Within DFT (LDA), PtPdTeSe3 (space group Pc) (+3% biaxial strain in the (001) plane, other dimensions held) is found to have a DOS within ~0.4 eV of E_F of 0.259 states/eV per atom.

chalcopyrite zinc silicon arsenide was studied in mBJ, where its calculated lowest direct bandgap equals 1.786 eV. As measured, it has a smallest direct gap of 2.13 eV (chalcopyrite, 298 K).

Within MACE-MPA-0 (machine-learned potential), AsAl3B4N8 (space group Pmm2) (remark: doubtful: it includes the strain energy of another functional's geometry) is found to have an enthalpy of formation of -0.46 eV atom⁻¹.

Ge3Si7 (space group Cm) was studied in GFN1-xTB (tight binding), where its calculated lowest direct bandgap equals 0.781 eV.